Substitutional Li on the Si site (site 4 of 8) in 24R-SiC (12.5% Li) was studied in DFT-r2SCAN (remark: doubtful: the moment doesn't fit the electron count, so bands are partly filled on this k-mesh), where its M$_{tot}$ per cell equals 0.863 μ_B and its maximum local spin moment equals 0.351 μ_B.
Within DFT-PBEsol, Mn substituting for W in Ba2WO5 (Pnma) (1 in 4) is found to have a M$_{tot}$ per cell of 1 μ_B and a maximum local spin moment of 0.855 μ_B.
Substitutional Co on the Au site in CaYAuSeTe$_2$ (Cmcm) (1 in 6) was studied in DFT-r2SCAN, where its M$_{tot}$ per cell equals 2 μ_B and its maximum local spin moment equals 1.876 μ_B.
Cl substituting for Br (next to 1 Mn) in Rb2MnBr4 (I4/mmm) (1 in 16) was studied in DFT-r2SCAN, where its M$_{tot}$ per cell equals 0.000 μ_B and its maximum local spin moment equals 4.550 μ_B.
Within r2SCAN+rVV10, substitutional Te on the Br site (site 2 of 2) in FeZrBr$_6$ (C2/m) (1 in 24) is found to have a M$_{tot}$ per cell of 1.001 μ_B.
Substitutional W on the Ga site in cubic GaSb (1 in 16) was studied in DFT (LDA) (remark: doubtful: a missing or small moment may come from starting with too little spin, or none), where its M$_{tot}$ per cell equals 1.073 μ_B and its maximum local spin moment equals 0.560 μ_B.
Substitutional Zn on the Na site (site 1 of 2) in Na$_2$SrSnCl$_6$ (R3) (1 in 8) was studied in PBEsol+U, where its M$_{tot}$ per cell equals 0.998 μ_B and its maximum local spin moment equals 0.388 μ_B.
Within optB88-vdW, substitutional Bi on the Te site (site 6 of 7) in W$_2$Mo$_2$STe$_7$ (P1) (1 in 14) (remark: doubtful: the moment doesn't fit the electron count, so bands are partly filled on this k-mesh) is found to have a M$_{tot}$ per cell of 0.605 μ_B and a maximum local spin moment of 0.122 μ_B.
The neutral Se vacancy (next to 1 Cu and 3 Mn) in CuMn$_4$GaSe$_8$ (I-4m2) (28-atom cell) was studied in HISS, where its M$_{tot}$ per cell equals 33.98 μ_B and its maximum local spin moment equals 4.356 μ_B.
Within DFT-PBEsol, a neutral Mg vacancy (site 1 of 2) in Mg3ZnO4 (C2/c) (32-atom cell) (remark: doubtful: the moment doesn't fit the electron count, so bands are partly filled on this k-mesh) is found to have a M$_{tot}$ per cell of 1.862 μ_B and a maximum local spin moment of 0.208 μ_B.
A neutral Ag-on-Ni antisite in Ni2AgZnF8 (Cmmm) (24-atom cell) was studied in DFT-r2SCAN (remark: not the ground state), where its M$_{tot}$ per cell equals 5.028 μ_B and its maximum local spin moment equals 1.724 μ_B.
Substitutional Sb on the Cu site in ilmenite-type CuVO$_3$ (R-3) (1 in 8) was studied in DFT-r2SCAN, where its M$_{tot}$ per cell equals 2 μ_B.
Within r2SCAN+D3(BJ), substitutional C on the S site (4-fold site) in Bi$_2$OS$_2$ (P4/nmm) (25% C) (remark: doubtful: the moment doesn't fit the electron count, so bands are partly filled on this k-mesh) is found to have a M$_{tot}$ per cell of 1.611 μ_B and a maximum local spin moment of 0.988 μ_B.
Substitutional Te on the N site in Al$_6$C$_3$N$_2$ (R-3m) (1 in 8) was studied in DFT (LDA) (remark: doubtful), where its M$_{tot}$ per cell equals 0.118 μ_B and its maximum local spin moment equals 0.003 μ_B.
The neutral N self-interstitial in InGa$_6$N$_7$ (R3) (28-atom cell) was studied in DFT-r2SCAN, where its M$_{tot}$ per cell equals 1 μ_B and its maximum local spin moment equals 0.309 μ_B.
Substitutional Re on the Zr site (4-fold site) in Zr$_3$GeO$_8$ (I-42m) (16.7% Re) was studied in TASK, where its M$_{tot}$ per cell equals 3.001 μ_B.